First-principles data

Calculations on LiMg₂ in P-6m2, #187 with MEAM (force field) yield a shear modulus (Hill average) of 9.17 GPa, a Young's modulus (Hill average) of 24.52 GPa and an energy relative to the P-3m1 structure of -5.57 meV/atom. With SevenNet-0 (machine-learned potential), we obtain for Sr₆CN₂Se in P4/mmm, #123 a shear modulus (Hill average) of 26.18 GPa, a Young's modulus (Hill average) of 65.26 GPa, an elastic constant C11 of 87.80 GPa, an elastic constant C12 of 20.56 GPa, an elastic constant C13 of 18.77 GPa and an elastic constant C33 of 94.53 GPa. Calculations on ordered Mn₃Si₀.₅Ge₀.₅C in P4/mmm, #123 with MACE-MPA-0 (machine-learned potential) yield a shear modulus (Hill average) of 64.33 GPa, a Young's modulus (Hill average) of 161.6 GPa, an elastic constant C11 of 233.4 GPa, an elastic constant C12 of 47.69 GPa, an elastic constant C13 of 46.84 GPa and an elastic constant C33 of 243.8 GPa. With Stillinger-Weber (force field), we obtain for ordered Hg₀.₂₅Zn₀.₇₅S₀.₇₅Se₀.₂₅ in P3m1, #156 a shear modulus (Hill average) of 29.53 GPa, a Young's modulus (Hill average) of 79.06 GPa, an elastic constant C11 of 120.8 GPa, an elastic constant C12 of 61.17 GPa, an elastic constant C13 of 59.36 GPa and an elastic constant C33 of 134.4 GPa. Calculations on antifluorite magnesium plumbide with r²SCAN+D3(BJ) yield a shear modulus (Hill average) of 33.13 GPa, a Young's modulus (Hill average) of 79.68 GPa, an elastic constant C11 of 82.71 GPa, an elastic constant C12 of 25.63 GPa and an elastic constant C44 of 36.59 GPa. As measured, it has a shear modulus of 28.4 GPa (Voigt average from measured stiffnesses), a Young's modulus of 68.2 GPa, a C11 of 71.7 GPa, a C12 of 22.1 GPa and a C44 of 30.9 GPa. With PET-MAD-S 1.6 (machine-learned potential), we obtain for HgPbTe₂ in P4/mmm, #123 a shear modulus (Hill average) of 18.32 GPa, a Young's modulus (Hill average) of 47.92 GPa, an elastic constant C11 of 68.09 GPa, an elastic constant C12 of 38.89 GPa, an elastic constant C13 of 21.32 GPa and an elastic constant C33 of 75.88 GPa. With SevenNet-0 (machine-learned potential), we obtain for VTaGe₂Si₂ in C2, #5 a shear modulus (Hill average) of 57.56 GPa, a Young's modulus (Hill average) of 154.3 GPa, a Poisson's ratio (Hill average) of 0.340, a longitudinal speed of sound in a polycrystal of 5.429 km/s, a transverse speed of sound in a polycrystal of 2.671 km/s and an elastic Debye temperature of 363.2 K. With PET-OMAD-S (machine-learned potential), we obtain for Li4SnO4 in I4/m a shear modulus (Hill average) of 17.23 GPa, a Young's modulus (Hill average) of 47.34 GPa, an elastic constant C11 of 91.76 GPa, an elastic constant C12 of 46.39 GPa, an elastic constant C13 of 48.86 GPa and an elastic constant C33 of 90.17 GPa.